When a Ga atom (bonded to 4 O; 3.00 Å from the defect) at interstitial H (charge +1; as a hydroxyl; nearest metals Ga at 2.4 Å, Zn at 2.5 Å, Zn at 2.6 Å, Ga at 2.7 Å and Ga at 3.0 Å) in amorphous oxide of Ga and Zn in the atomic ratio 2:1 is calculated with HSE06 on r²SCAN geometries (remark: such values missed their lab check; a learned potential made the glass; includes a lasting rearrangement of the glass), the C_Q (e²qQ/h) of ⁷¹Ga is -7.1 MHz.

When a Ga atom (bonded to 5 O; 3.66 Å from the defect) at an O vacancy holding two H (charge 0; as two H on metals; the missing O was bonded to 3 Ga; nearest metals Ga at 1.9 Å, Ga at 2.2 Å, Ga at 2.6 Å, Ga at 2.7 Å and Ga at 2.9 Å) in amorphous Ga2O3 is calculated with HSE06 on r²SCAN geometries (remark: such values missed their lab check; a learned potential made the glass), the C_Q (e²qQ/h) of ⁷¹Ga is 23.8 MHz.

When a Ga atom (bonded to 4 O; 3.28 Å from the defect) at interstitial H (charge -1; as H on metal; nearest metals Zn at 1.7 Å, Ga at 1.7 Å, Zn at 2.8 Å, Ga at 3.1 Å and Ga at 3.1 Å) in amorphous Ga-Zn oxide (Ga:Zn = 5:1) is calculated with r2SCAN meta-GGA (remark: such values missed their lab check; a learned potential made the glass; usually not the lowest form at this charge), the C_Q (e²qQ/h) of ⁷¹Ga is 7.2 MHz and the quadrupolar asymmetry is 0.29.

When a Ga atom (bonded to 5 O; 3.24 Å from the defect) at interstitial H (charge +1; as a hydroxyl; nearest metals Ga at 2.4 Å, Ga at 2.6 Å, Ga at 2.6 Å, In at 2.6 Å and In at 2.9 Å) in non-crystalline In–Ga–Zn oxide with [In]:[Ga]:[Zn] = 3:2:1 is calculated with LAK on r²SCAN geometries (remark: such values missed their lab check; a learned potential made the glass), the C_Q (e²qQ/h) of ⁷¹Ga is -26.0 MHz.